Simulation summary

We ran PBEsol on InGa2Sb3As2P4 (P1) (on the lattice of InGa2Al3As2P4) and found that its mean nearest-neighbor separation is 2.432 angstrom and its average distance from the Sb site to its 4 nearest neighbors is 2.840 angstrom.
We ran PBEsol on a nanosheet of barium tin oxide (BaSnO2) (in the unit cell of PbSnO2) and found that its mean nearest-neighbor separation is 2.207 angstrom, its vertical distance between the top and bottom atoms is 2.787 angstrom and its average distance from the Ba site to its 4 nearest neighbors is 2.462 angstrom.
We ran PBE+D3(BJ) on chromium vanadium sulfide (CrVS4) (P2/m) (-4.5% biaxial (001) strain at constant perpendicular cell length) and found that its mean nearest-neighbor separation is 2.281 angstrom, its min. V–1NN distance is 2.290 angstrom and its distance from V to its farthest first-shell neighbor is 2.300 angstrom.
We ran PBEsol on chromium iron cobalt germanide (CrFeCo4Ge2) (R-3m) (+2% biaxial (0001) strain at constant perpendicular cell length) and found that its mean nearest-neighbor separation is 2.438 angstrom, its min. Ge–1NN distance is 2.438 angstrom and its distance from Ge to its farthest first-shell neighbor is 2.897 angstrom.
When ilmenite TiFeO3 (R-3) (+2% uniaxial strain along [0001], other dimensions held) is calculated with PBEsol, the mean nearest-neighbor separation is 1.927 angstrom, the min. O–1NN distance is 1.898 angstrom and the distance from O to its farthest first-shell neighbor is 2.137 angstrom.
We ran PBE on lead copper hydride (PbCuH4) (P4/mmm) (in the unit cell of PbCdH4) and found that its mean nearest-neighbor separation is 1.402 angstrom and its average distance from the Cu site to its 8 nearest neighbors is 1.931 angstrom.
When strontium palladium germanide (SrPd2Ge2) (I4/mmm) (in the unit cell of SrNi2Ge2) is calculated with PBEsol, the mean nearest-neighbor separation is 2.592 angstrom and the average distance from the Pd site to its 4 nearest neighbors is 2.447 angstrom.
We ran r2SCAN on N4NbO4Ta3 (Cm) (-3% biaxial (100) strain at constant perpendicular cell length) and found that its mean nearest-neighbor separation is 1.911 angstrom, its min. Nb–1NN distance is 1.882 angstrom and its distance from Nb to its farthest first-shell neighbor is 2.218 angstrom.
When niobium tungsten telluride (NbWTe4) (P-6m2) (uniaxial ε_[11-20] = -3%, ε⊥ = 0) is calculated with rev-vdW-DF2, the mean nearest-neighbor separation is 2.756 angstrom, the min. Nb–1NN distance is 2.781 angstrom and the distance from Nb to its farthest first-shell neighbor is 2.794 angstrom.
We ran PBE on indium chromium oxide (InCrO3) (Pna21) (+2.4% biaxial (100) strain at constant perpendicular cell length) and found that its mean nearest-neighbor separation is 2.054 angstrom, its min. In–1NN distance is 2.175 angstrom and its distance from In to its farthest first-shell neighbor is 2.447 angstrom.
When a nanosheet of hafnium titanium sulfide (Hf2TiS6) (in the unit cell of Hf2ZrS6) is calculated with PBEsol, the mean nearest-neighbor separation is 2.484 angstrom, the vertical distance between the top and bottom atoms is 2.874 angstrom and the average distance from the Ti site to its 6 nearest neighbors is 2.453 angstrom.
When CHgOSn (R3m) (+1.8% [1-100]/[0001] shear strain) is calculated with PBE, the mean nearest-neighbor separation is 2.109 angstrom and the min. Hg–1NN distance is 2.184 angstrom.
We ran PBE on tantalum niobium nitride (TaNbN2) (P-6m2) (in the unit cell of TaVN2) and found that its mean nearest-neighbor separation is 2.159 angstrom and its average distance from the Nb site to its 6 nearest neighbors is 2.161 angstrom.
We ran PBE on Pb3GeSn2 (Imm2) (+4.5% shear strain between [100] and [010]) and found that its mean nearest-neighbor separation is 2.870 angstrom, its min. Ge–1NN distance is 2.768 angstrom and its distance from Ge to its farthest first-shell neighbor is 2.837 angstrom.
We ran PBE on the Fe-Co-Ni compound Fe3Co3Ni4 (P4mm) (uniaxial ε_[001] = +2%, ε⊥ = 0) and found that its mean nearest-neighbor separation is 2.491 angstrom, its min. Fe–1NN distance is 2.495 angstrom and its distance from Fe to its farthest first-shell neighbor is 2.573 angstrom.
We ran PBE on Sc3InAl4N8 (R-3m) (on the lattice of Sc3GaAl4N8) and found that its mean nearest-neighbor separation is 2.095 angstrom and its average distance from the In site to its 6 nearest neighbors is 2.238 angstrom.
When a nanosheet of S2Se2SnZr (biaxial strain ε∥ = +1.2%) is calculated with PBE, the mean nearest-neighbor separation is 2.648 angstrom, the vertical distance between the top and bottom atoms is 3.253 angstrom, the min. Zr–1NN distance is 2.617 angstrom and the distance from Zr to its farthest first-shell neighbor is 2.712 angstrom.
When a nanosheet of cadmium nickel titanium telluride (CdNiTiTe4) (biaxial strain ε∥ = +1.5%) is calculated with PBE, the mean nearest-neighbor separation is 2.760 angstrom, the vertical distance between the top and bottom atoms is 10.55 angstrom, the min. Ti–1NN distance is 2.765 angstrom and the distance from Ti to its farthest first-shell neighbor is 2.901 angstrom.
We ran r2SCAN+rVV10 on TiMo2TaSe8 (Pmm2) (on the lattice of TiMo2TaS8) and found that its mean nearest-neighbor separation is 2.502 angstrom and its average distance from the Se site to its 3 nearest neighbors is 2.513 angstrom.
When a nanosheet of MoS2Se2Ta (biaxial strain ε∥ = +0.5%) is calculated with PBEsol, the mean nearest-neighbor separation is 2.453 angstrom, the vertical distance between the top and bottom atoms is 3.296 angstrom, the min. Ta–1NN distance is 2.439 angstrom and the distance from Ta to its farthest first-shell neighbor is 2.587 angstrom.
We ran LDA on Ruddlesden-Popper MnO4Sr2 (+1.12% [100]/[001] shear strain) and found that its mean nearest-neighbor separation is 2.047 angstrom, its min. O–1NN distance is 1.855 angstrom and its distance from O to its farthest first-shell neighbor is 1.929 angstrom.
When titanium nickel silicide (Ti3NiSi8) (Pm-3m) (in the unit cell of Co3NiSi8) is calculated with LDA, the mean nearest-neighbor separation is 2.176 angstrom and the average distance from the Ti site to its 8 nearest neighbors is 2.358 angstrom.
We ran PBEsol on TiVCSn (P3m1) (on the lattice of GeVCSn) and found that its mean nearest-neighbor separation is 2.093 angstrom and its average distance from the Ti site to its 4 nearest neighbors is 2.630 angstrom.
We ran PBE+D3(BJ) on Ge2SSe3 (P-3m1) (in the unit cell of Hf2SSe3) and found that its mean nearest-neighbor separation is 2.573 angstrom and its average distance from the Ge site to its 6 nearest neighbors is 2.579 angstrom.
When HfSiC2 (P63mc) (+1.5% biaxial strain in the (0001) plane, other dimensions held) is calculated with PBE, the mean nearest-neighbor separation is 1.992 angstrom, the min. C–1NN distance is 1.909 angstrom and the distance from C to its farthest first-shell neighbor is 2.227 angstrom.
When CsRbGa6 (Cm) (+5.4% shear strain between [010] and [100]) is calculated with PBEsol, the mean nearest-neighbor separation is 2.798 angstrom, the min. Rb–1NN distance is 3.517 angstrom and the distance from Rb to its farthest first-shell neighbor is 4.238 angstrom.
When the Hf-Sc-Au-Ga compound HfScAuGa (F-43m) (in the unit cell of LuScAuGa) is calculated with PBEsol, the mean nearest-neighbor separation is 2.958 angstrom and the average distance from the Hf site to its 8 nearest neighbors is 2.958 angstrom.
We ran PBEsol on AlGaInN4Sc (Imma) (+1.6% biaxial (010) strain at constant perpendicular cell length) and found that its mean nearest-neighbor separation is 2.153 angstrom, its min. In–1NN distance is 2.294 angstrom and its distance from In to its farthest first-shell neighbor is 2.305 angstrom.
When HfZrSnSiO8 (Pmmm) (+2.25% shear strain between [010] and [100]) is calculated with PBEsol, the mean nearest-neighbor separation is 1.962 angstrom, the min. Zr–1NN distance is 2.039 angstrom and the distance from Zr to its farthest first-shell neighbor is 2.141 angstrom.
We ran PBE on GeO4Zr (P21/m) (in the unit cell of HfZrO4) and found that its mean nearest-neighbor separation is 1.882 angstrom and its average distance from the Ge site to its 4 nearest neighbors is 1.853 angstrom.
When lanthanum lutetium oxide (LaLuO3) (P3m1) (+1.6% [0001] uniaxial strain) is calculated with PBE (remark: doubtful), the mean nearest-neighbor separation is 2.284 angstrom and the min. O–1NN distance is 2.158 angstrom.
When BSb3As4 (Amm2) (on the lattice of BAl3As4) is calculated with PBEsol, the mean nearest-neighbor separation is 2.320 angstrom and the average distance from the Sb site to its 4 nearest neighbors is 2.667 angstrom.